Simulation summary

Crystal & Space group & System & Functional & Remark & Result \\
\hline
4H-SiC & - & B at an interstitial site ($\mathrm{B_{i}}$), spin state with total moment 1 μB for defect charge 0 and 0 μB for defect charge -1 & DD-r2SCAN + one-dimensional multiphonon theory with HSE06 coupling & one charge is never the lowest (negative U); such values missed their lab check badly, and real capture can be far faster & direct multiphonon capture cross-section at 300 K (electron capture at charge 0) 1.1e-14 cm² \\
wurtzite GaN & P63mc & Mn on Ga's site next to a vacancy of Ga, net spin 3 μB at charge -2 and 4 μB at charge -3 & HSE06 + one-dimensional multiphonon theory & such values missed their lab check badly, and real capture can be far faster & direct multiphonon capture cross-section at 300 K (electron capture at charge -2) 7.3e-19 cm²; direct multiphonon capture cross-section at 150 K (electron capture at charge -2) 1.1e-19 cm²; direct multiphonon capture cross-section at 450 K (electron capture at charge -2) 1.7e-18 cm²; direct multiphonon capture coefficient at 300 K (electron capture at charge -2) 1.9e-11 cm³/s; activation energy of the capture cross-section near 300 K (electron capture at charge -2) 0.06 eV \\
wurtzite ZnO & P6$_3$mc, hexagonal & Rh dopant on a Zn site ($\mathrm{Rh_{Zn}}$), spin state with total moment 1 μB for defect charge +2 and 2 μB for defect charge +1 & DD-r2SCAN + one-dimensional multiphonon theory with HSE06 coupling & from an extrapolated curve; such values missed their lab check badly, and real capture can be far faster & direct multiphonon capture cross-section at 300 K (hole capture at charge +1) 2.3e-17 cm² \\
beta-Ga2O3 & C2/m & C on O's site, on the O site with 3 Ga neighbours at a mean 1.87 Å, net spin 1 μB at charge +5 and 0 μB at charge +4 & HISS + one-dimensional multiphonon theory with HSE06 coupling & it has rearranged away from the named sites; the same atoms are lower as another defect; an unsure charge correction; one vibration describes it poorly; other routes probably dominate; depends on where the coupling is taken; such values missed their lab check badly, and real capture can be far faster & direct multiphonon capture cross-section at 300 K (electron capture at charge +5) 1.4e-21 cm² \\
monoclinic HfO$_2$ & P2$_1$/c, monoclinic & P dopant on an O site ($\mathrm{P_{O}}$), O site, CN = 3 (Hf), d$_{avg}$ = 2.08 Å, M = 0 μB (q = +1), 1 μB (q = 0) & r2SCAN + one-dimensional multiphonon theory with HSE06 coupling & it has rearranged away from the named sites; a lower electronic state was found; one charge is never the lowest (negative U); the carrier changes its orbital on the way; the host also self-traps holes; such values missed their lab check badly, and real capture can be far faster & direct multiphonon capture cross-section at 300 K (hole capture at charge 0) 9.9e-19 cm² \\
beta-Si3N4 & P63/m & Os on Si's site, net spin 1 μB at charge -1 and 0 μB at charge -2, in a metastable form at charge -1 & r2SCAN + one-dimensional multiphonon theory with HSE06 coupling & one charge is never the lowest (negative U); the spin is unsure; from an extrapolated curve; other routes probably dominate; such values missed their lab check badly, and real capture can be far faster & direct multiphonon capture cross-section at 300 K (hole capture at charge -2) 2.8e-15 cm² \\
α-quartz SiO$_2$ & P3$_2$21, trigonal & Hg dopant on a Si site ($\mathrm{Hg_{Si}}$), μ$_{tot}$(q = 0) = 0 μB, μ$_{tot}$(q = -1) = 1 μB, q = 0 in a metastable atomic configuration & r2SCAN + one-dimensional multiphonon theory with HSE06 coupling & a lower electronic state was found; one vibration describes it poorly; other routes probably dominate; depends on where the coupling is taken; such values missed their lab check badly, and real capture can be far faster & direct multiphonon capture cross-section at 300 K (hole capture at charge -1) 8.1e-16 cm² \\
hexagonal La$_2$O$_3$ & P$\bar{3}$m1, trigonal & H at an interstitial site ($\mathrm{H_{i}}$), spin state with total moment 0 μB for defect charge +1 and 1 μB for defect charge 0 & HISS + one-dimensional multiphonon theory with HSE06 coupling & one charge is never the lowest (negative U); the carrier changes its orbital on the way; from an extrapolated curve; near or past the s-wave limit, so it only shows fast capture; such values missed their lab check badly, and real capture can be far faster & direct multiphonon capture cross-section at 300 K (electron capture at charge +1) 1.7e-14 cm² \\
InGaZnO4 & P2/m & Se on O's site, with its cations ordered, on the O site with 2 Ga + 2 Zn neighbours at a mean 2.03 Å, net spin 0 μB at charge +2 and 1 μB at charge +1 & HSE06 + one-dimensional multiphonon theory & one charge is never the lowest (negative U); one vibration describes it poorly; such values missed their lab check badly, and real capture can be far faster & direct multiphonon capture cross-section at 300 K (hole capture at charge +1) 7.7e-21 cm²; direct multiphonon capture cross-section at 150 K (hole capture at charge +1) 3e-23 cm²; direct multiphonon capture cross-section at 450 K (hole capture at charge +1) 7.9e-20 cm²; direct multiphonon capture coefficient at 300 K (hole capture at charge +1) 6.2e-14 cm³/s; activation energy of the capture cross-section near 300 K (hole capture at charge +1) 0.17 eV \\
diamond-cubic Ge & Fd-3m & Au on Ge's site, net spin 0 μB at charge -1 and 1 μB at charge -2 & HSE06 + one-dimensional multiphonon theory & the spin is unsure; such values missed their lab check badly, and real capture can be far faster & direct multiphonon capture cross-section at 300 K (electron capture at charge -1) 3.7e-17 cm²; direct multiphonon capture cross-section at 150 K (electron capture at charge -1) 2.5e-17 cm²; direct multiphonon capture cross-section at 450 K (electron capture at charge -1) 3.9e-17 cm²; direct multiphonon capture coefficient at 300 K (electron capture at charge -1) 9.4e-10 cm³/s; activation energy of the capture cross-section near 300 K (electron capture at charge -1) 0.01 eV \\
c-Si & - & Zr at an interstitial site ($\mathrm{Zr_{i}}$), spin state with total moment 3 μB for defect charge +1 and 2 μB for defect charge 0 & HISS + one-dimensional multiphonon theory with HSE06 coupling & the spin is unsure; from an extrapolated curve; other routes probably dominate; such values missed their lab check badly, and real capture can be far faster & direct multiphonon capture cross-section at 300 K (electron capture at charge +1) 7.4e-15 cm² \\
baddeleyite (ZrO$_2$) & - & Hg dopant on a Zr site ($\mathrm{Hg_{Zr}}$), spin state with total moment 0 μB for defect charge +2 and 1 μB for defect charge +1 & HISS + one-dimensional multiphonon theory with HSE06 coupling & the host also self-traps holes; such values missed their lab check badly, and real capture can be far faster & direct multiphonon capture cross-section at 300 K (hole capture at charge +1) 1.1e-17 cm² \\
Si2N2O & Cmc21 & Zn on Si's site, net spin 2 μB at charge 0 and 1 μB at charge -1, in a metastable form at charge -1 & HSE06 + one-dimensional multiphonon theory & the carrier changes its orbital on the way; from an extrapolated curve; near or past the s-wave limit, so it only shows fast capture; such values missed their lab check badly, and real capture can be far faster & direct multiphonon capture cross-section at 300 K (hole capture at charge -1) 3.8e-14 cm²; direct multiphonon capture cross-section at 150 K (hole capture at charge -1) 5.9e-14 cm²; direct multiphonon capture cross-section at 450 K (hole capture at charge -1) 3.4e-14 cm²; direct multiphonon capture coefficient at 300 K (hole capture at charge -1) 2.9e-07 cm³/s; activation energy of the capture cross-section near 300 K (hole capture at charge -1) -0.01 eV \\
bixbyite In2O3 & Ia-3 & vanadium (V, which isn't a vacancy) on In's site, on the In site with 6 O neighbours at a mean 2.19 Å, net spin 0 μB at charge +2 and 1 μB at charge +1 & HSE06 + one-dimensional multiphonon theory & other routes probably dominate; such values missed their lab check badly, and real capture can be far faster & direct multiphonon capture cross-section at 300 K (electron capture at charge +2) 6.5e-17 cm²; direct multiphonon capture cross-section at 150 K (electron capture at charge +2) 1.5e-16 cm²; direct multiphonon capture cross-section at 450 K (electron capture at charge +2) 3.8e-17 cm²; direct multiphonon capture coefficient at 300 K (electron capture at charge +2) 1.6e-09 cm³/s; activation energy of the capture cross-section near 300 K (electron capture at charge +2) -0.03 eV \\
α-Al2O3 & R-3c & Cr on Al's site, net spin 2 μB at charge +1 and 3 μB at charge 0 & r2SCAN + one-dimensional multiphonon theory with HSE06 coupling & from an extrapolated curve; such values missed their lab check badly, and real capture can be far faster & direct multiphonon capture cross-section at 300 K (hole capture at charge 0) 2.2e-16 cm² \\
BN & F-43m & O on N's site, net spin 1 μB at charge 0 and 0 μB at charge -1 & r2SCAN + one-dimensional multiphonon theory with HSE06 coupling & one charge is never the lowest (negative U); from an extrapolated curve; other routes probably dominate; such values missed their lab check badly, and real capture can be far faster & direct multiphonon capture cross-section at 300 K (hole capture at charge -1) 6.3e-23 cm² \\